Q: What does DD-PBE0 give for interstitial H in amorphous In-Ga-Sn-Zn oxide (In:Ga:Sn:Zn = 2:1:1:2) (145-atom sample no. 3, Fermi level at the conduction band minimum, against ½H2) (remark: a learned potential made the glass; not checked against measurements)?
A: The formation energy of the most favorable site in the +1 charge state is -0.63 eV and the minimum formation energy across sites in the -1 charge state, excluding non-hydride configurations at -1 is 0.17 eV.

Task: estimate the HISS result for H_i in amorphous InGaZnO₄ generated with a cooling rate of 270 K/ps (168-atom sample no. 5, Fermi level at the conduction band minimum, against ½H2) (remark: a learned potential made the glass; not checked against measurements).
Answer: formation energy of the most favorable site in the +1 charge state -0.83 eV

Task: estimate the DD-PBE0 result for interstitial H in amorphous In-Ga-Zn-O with an In:Ga:Zn atomic ratio of 2:2:1 (168-atom sample no. 2, Fermi level at the conduction band minimum, against ½H2) (remark: a learned potential made the glass; not checked against measurements).
Answer: minimum formation energy across sites in the -1 charge state, excluding non-hydride configurations at -1 -0.23 eV

Q: What does HSE06 (relaxed in HSE06) give for interstitial H in amorphous In-Si oxide (In:Si = 14:1) (152-atom sample no. 4, Fermi level at the conduction band minimum, against ½H2) (remark: a learned potential made the glass; not checked against measurements)?
A: The formation energy of the most favorable site in the +1 charge state is -1.32 eV and the minimum formation energy across sites in the -1 charge state, excluding non-hydride configurations at -1 is 1.50 eV.

Task: estimate the DD-PBE0 result for interstitial H in amorphous In-W oxide (In:W = 14:1) (mean over samples, Fermi level at the conduction band minimum, against ½H2) (remark: a learned potential made the glass; not checked against measurements; single trapped electrons weren't searched, and may be lower in hybrids).
Answer: formation energy of the most favorable site in the +1 charge state -1.20 eV and minimum formation energy across sites in the -1 charge state, excluding non-hydride configurations at -1 0.65 eV